Computed values

PBE run on trigonal Cd3 Mg1 S6 Zn2 [P3m1], uniaxially strained by -1.5% along [11̄00] finished: calculated band gap = 1.31 eV
PBEsol run on tetragonal Hf1 O6 Pb2 Sn1 [P4mm] finished: formation energy from the elements = -2.08 eV/atom
PBEsol run on NaBiCl4, sheet finished: calculated band gap = 2.79 eV
r2SCAN run on NaHSeO4 [P21/c] finished: calculated band gap = 4.41 eV
AM05 run on hexagonal ordered Zr₀.₅Ti₀.₅N [P6̄m2] finished: cell volume per atom = 10.5 Å3/atom
rev-vdW-DF2 run on bcc Cu finished: D(E) averaged from about 0.2 eV below to about 0.2 eV above EF = 0.307 states/eV per atom, mean Fermi speed = 10.96 10⁵ m/s, ΔE vs. FCC = 38.45 meV atom⁻¹
r2SCAN run on rhombohedral ordered Ga₀.₇₅Al₀.₂₅N [R3̄m] finished: cell volume per atom = 9.1 Å3/atom
r2SCAN run on cubic C1 Cr4 N3 [Pm3̄m], external pressure of 7.5 GPa (remark: doubtful) finished: bulk modulus K = 277 GPa